Calculated properties

CsRbNa4Cu2S4 (Cmmm) | DFT (PBEsol) | mean clamped-ion dielectric constant: 3.777 | directionally averaged long-wavelength refractive index: 1.944
MoLaN$_3$ (Pmc2$_1$, No. 26), -1.6% [010] uniaxial strain | DFT (PBEsol) (remark: doubtful) | mean clamped-ion dielectric constant: 15.37 | directionally averaged long-wavelength refractive index: 3.920
RbCs$_2$AsF$_6$ (Fm-3m, No. 225) | DFT-LDA | mean clamped-ion dielectric constant: 2.505 | directionally averaged long-wavelength refractive index: 1.583 | optical birefringence (extraordinary minus ordinary): 0.000 | lowest zone-center optical phonon frequency (negative if imaginary): -81.00 cm^-1
ordered Cs$_{1.5}$K$_{0.5}$AuAs$_{0.5}$P$_{0.5}$ (Pm, No. 6), biaxially strained by -2% in the (001) plane | DFT (PBEsol) (remark: doubtful) | mean clamped-ion dielectric constant: 7.641 | directionally averaged long-wavelength refractive index: 2.764
Cd$_4$PbSe$_5$ (Imm2, No. 44) | r2SCAN meta-GGA | mean clamped-ion dielectric constant: 6.592 | directionally averaged long-wavelength refractive index: 2.567
Pb$_3$CaBa$_2$S$_6$ (C2/m, No. 12) | r2SCAN meta-GGA | mean clamped-ion dielectric constant: 6.680 | directionally averaged long-wavelength refractive index: 2.585
Ag$_2$BeGeS$_4$ (I-4, No. 82), strained +3.38% in shear between [110] and [001] | r²SCAN+D3(BJ)-ATM | mean clamped-ion dielectric constant: 6.461 | directionally averaged long-wavelength refractive index: 2.542
ordered Na$_{0.75}$Li$_{0.25}$Br (Pm-3m, No. 221) | DFT (PBEsol) | mean clamped-ion dielectric constant: 3.049 | directionally averaged long-wavelength refractive index: 1.746 | optical birefringence (extraordinary minus ordinary): 0.000
Ca4AsBiO (I4mm) | DFT (PBEsol) (remark: doubtful) | mean clamped-ion dielectric constant: 9.147 | lattice thermal conductivity at 300 K, averaged over x, y and z: 2.815 W/m-K | κ$_L$ perpendicular to c at 300 K: 3.170 W/m-K | κ$_L$,c(300 K): 2.103 W/m-K | direction-averaged lattice contribution to the thermal conductivity at 300 K with every element isotopically pure: 2.833 W/m-K | directionally averaged long-wavelength refractive index: 3.024
Al$_6$P$_3$As$_2$Sb (Pmm2, No. 25) | DFT (PBEsol) (remark: doubtful) | mean clamped-ion dielectric constant: 9.403 | lattice thermal conductivity at 300 K, averaged over x, y and z: 26.02 W/m-K | direction-averaged lattice contribution to the thermal conductivity at 300 K with every element isotopically pure: 26.19 W/m-K | directionally averaged long-wavelength refractive index: 3.067
FrCsIn2S4 (C2) | r²SCAN+D3(BJ) | mean clamped-ion dielectric constant: 3.744 | directionally averaged long-wavelength refractive index: 1.935
ordered PbZnSe$_{1.5}$Te$_{0.5}$ (R3m, No. 160) | DFT (PBEsol) (remark: doubtful) | mean clamped-ion dielectric constant: 9.542 | directionally averaged long-wavelength refractive index: 3.089
Li$_2$SrGeS$_2$Se$_2$ (C2, No. 5) | r2SCAN meta-GGA | mean clamped-ion dielectric constant: 4.909 | directionally averaged long-wavelength refractive index: 2.216
ZnCd$_2$Sn$_2$Te$_5$ (R3m, No. 160) | DFT (PBEsol) (remark: doubtful) | mean clamped-ion dielectric constant: 10.96 | directionally averaged long-wavelength refractive index: 3.311
Li2AlGaS3Se (P1) | r²SCAN+D3(BJ)-ATM | mean clamped-ion dielectric constant: 4.482 | directionally averaged long-wavelength refractive index: 2.117
Mg2SnGeN4 (Pmn21), -1.5% uniaxial strain along [100] | r²SCAN+D3(BJ)-ATM | mean clamped-ion dielectric constant: 5.078 | directionally averaged long-wavelength refractive index: 2.253
ordered CaGaAlSe$_{1.5}$S$_{2.5}$ (P1, No. 1) | DFT (PBEsol) (remark: doubtful: this method may have relaxed the cell to another structure than the given one) | mean clamped-ion dielectric constant: 5.737
rock-salt PbTe (Fm-3m, No. 225) | DFT-LDA (remark: doubtful) | mean clamped-ion dielectric constant: 32.48 | directionally averaged long-wavelength refractive index: 5.699; vs observed: electronic permittivity 34 (NaCl type, 4.2 K, from magnetoplasma fit, n-type, strip-line magnetoplasma spectroscopy), refractive index 5.5 (infrared, over 3.5-40 um)
Zn$_3$HgCd$_2$S$_6$ (P3m1, No. 156) | r2SCAN meta-GGA (remark: doubtful) | mean clamped-ion dielectric constant: 5.947 | directionally averaged long-wavelength refractive index: 2.439
ordered NaMgP$_{0.5}$Sb$_{0.5}$ (P4mm, No. 99) | DFT (PBEsol) (remark: doubtful) | mean clamped-ion dielectric constant: 8.431 | directionally averaged long-wavelength refractive index: 2.904
Al$_4$NP$_2$As (Pmm2, No. 25), +0.5% [001] uniaxial strain | r²SCAN+D3(BJ)-ATM (remark: doubtful) | mean clamped-ion dielectric constant: 7.698 | directionally averaged long-wavelength refractive index: 2.775
ScCuCl$_4$ (I-4, No. 82) | r²SCAN+D3(BJ) | mean clamped-ion dielectric constant: 3.574 | directionally averaged long-wavelength refractive index: 1.890 | optical birefringence (extraordinary minus ordinary): 0.120
GaAlCdSe$_3$Te (P1, No. 1) | r²SCAN+D3(BJ)-ATM | mean clamped-ion dielectric constant: 6.420 | directionally averaged long-wavelength refractive index: 2.534
Zn$_2$CdSe$_2$Te (Cmc2$_1$, No. 36) | DFT (PBEsol) (remark: doubtful) | mean clamped-ion dielectric constant: 7.984 | lattice thermal conductivity at 300 K, averaged over x, y and z: 5.371 W/m-K | direction-averaged lattice contribution to the thermal conductivity at 300 K with every element isotopically pure: 5.468 W/m-K | directionally averaged long-wavelength refractive index: 2.826